| Crystal | Space group | Case | Method | Remark | Result |
|---|---|---|---|---|---|
| Pb3SnSe4 | - | (110) film, thickness ≈ 12 Å, indexed as {100} in the underlying cubic cell, Zn substituted for the outermost Sn | r2SCAN | - | valence band maximum below the vacuum level 4.19 eV |
| Sc2GaSn3 | - | (001) film, thickness: approx. 8 Å, indexing: ordered cell | HISS+SOC | doubtful | near-Fermi-level density of states (DOS, window half-width ≈ 0.2 eV) 0.620 states/eV per atom |
| Al2PSb | Cm | - | r2SCAN-L | - | theoretical largest eigenvalue gap in the neighborhood of the Fermi level 1.064 eV; theoretical energy gap between occupied and unoccupied states 1.064 eV |
| TaWMo2 | Imm2 | - | vdW-DF-cx | - | near-Fermi-level density of states (DOS, window half-width ≈ 0.2 eV) 0.437 states/eV per atom; ⟨vF⟩ 7.432 10⁵ m/s |
| V3Ta2NbC6 | P4mm | neutral vanadium vacancy (Vac(V)) (site 3 of 3), 48-atom host supercell | r2SCAN | - | near-Fermi-level density of states (DOS, window half-width ≈ 0.4 eV) 0.403 states/eV per atom |
| Au2Zn3 | Fdd2 | - | r2SCAN+D4 | - | volume 15.2 A^3/atom |
| CsRbAu2O2 | Immm | - | r2SCAN+D3(BJ)-ATM | - | low-frequency dielectric constant 6.7 |
| In5As4Sb | Imm2 | - | PBEsol | - | volume 29.4 A^3/atom |
| Ba4SSe3 (11-20) surface | R-3m | 9.2 Å thick film | HSE06 | - | mean distance to the closest neighbouring atom 3.106 angstrom; vertical distance between the film's topmost and bottommost nuclei 6.899 angstrom; shortest interatomic distance d_min 3.025 angstrom |
| RuNbO4 | R-3m | neutral Nb vacancy (VNb), 24-atom host supercell | r2SCAN | - | mean outward relaxation of the nearest neighbours around the defect 0.196 angstrom; largest displacement of a host atom 0.256 angstrom |
| TeO2 | Pmc21 | - | evGW@r2SCAN | - | median optical transition energy 8.364 eV |
| SnPtO4 | C2/m | sheet, 3-layer slab | r2SCAN+rVV10 | - | hole conductivity effective mass (directional harmonic mean) 2.471 mₑ |
| RuNi6Zn | P4/mmm | neutral Ru-on-Zn antisite, 32-atom cell | r2SCAN+rVV10 | - | near-Fermi-level density of states (DOS, window half-width ≈ 0.4 eV) 0.745 states/eV per atom; spin polarization near the Fermi level -38.83 %; net magnetic moment of the simulation cell (spin only) 25.52 Bohr magnetons; maximum local spin moment 1.730 Bohr magnetons |
| BaTiSe3 (11-20) surface | P3m1 | 9.0 Å thick film | PBEsol | - | CBM depth below vacuum 3.16 eV |
| AgCrP2S6 | P2/c | sheet, 2-layer slab | rVV10 | not the ground state | valence band maximum below the vacuum level 6.13 eV |
| InBiS | C2/m | sheet, 2-layer slab | r2SCAN+D3(BJ)+SOC | - | valence band maximum below the vacuum level 4.52 eV |
| Cs2UBr6 | Fm-3m | (111) surface, 6.4 Å film | HSE06 | doubtful | theoretical E_gap 3.12 eV |
| K2NbSnO6 | Fm-3m | As dopant on a Sn site (AsSn), 1 out of 4 | PET-OMat-S (machine-learned potential) | - | substitution energy 0.58 eV |
| Sc6NiPt3Cu6 | P-6 | - | r2SCAN | - | volume 16.8 A^3/atom |
| Ti2As | P31m | Zr substituting for Ti (12-fold site), 1 in 18 | PBEsol | - | near-Fermi-level density of states (DOS, window half-width ≈ 0.4 eV) 0.932 states/eV per atom |
| SbAsSSe2 | Cm | - | rMS-RPBEl | doubtful: it includes the strain energy of another functional's geometry | mixing energy relative to Sb2SSe2 and As2SSe2 in the R-3m structure -1.725 meV/atom |
| MgGaAs | C2 | (100) surface, 3.7 Å film | r2SCAN | - | E_surf 0.51 J m⁻² |
| Fe (001) surface | Fm-3m | 6.8 Å thick film | vdW-DF-C09 | - | near-Fermi-level density of states (DOS, window half-width ≈ 0.2 eV) 1.012 states/eV per atom; spin polarization near the Fermi level -30.55 % |
| MgCdHgTe3 | Cm | - | HSE06 | - | formation energy from the elements -0.63 eV/atom |
| Hf3Cu4SiGe | P-6 | - | r2SCAN | - | formation energy from the elements -0.50 eV/atom |
| La3CoAl3Si2 (10-10) surface | P-62m | 12.2 Å thick film | r2SCAN+rVV10 | - | work function Φ 2.72 eV |
| Mg2Zn3S4Se | I-4m2 | - | HSE06 | - | volume 21.7 A^3/atom |
| SrCuSb | P63/mmc | Lu substituting for Sr, 25% Lu | BEEF-vdW | - | near-Fermi-level density of states (DOS, window half-width ≈ 0.4 eV) 0.309 states/eV per atom |
| Ag5Ga4 | I4/mmm | - | GAM | - | near-Fermi-level density of states (DOS, window half-width ≈ 0.2 eV) 0.298 states/eV per atom |
| SnBiSe | P3m1 | neutral B interstitial (B(i)), pure-element reservoirs, 24-atom supercell | LDA | - | defect formation energy 2.66 eV |
| SrRu2O6 | P-31m | Se dopant on an O site (SeO), 1 out of 18 | MS1 | doubtful: it includes the strain energy of another functional's geometry | substitution energy 2.51 eV |
| Li7NbO6 | R3 | neutral Nb interstitial (Nb(i)), pure-element reservoirs, 28-atom supercell | LDA | doubtful: it includes the strain energy of another functional's geometry | defect formation energy 3.15 eV |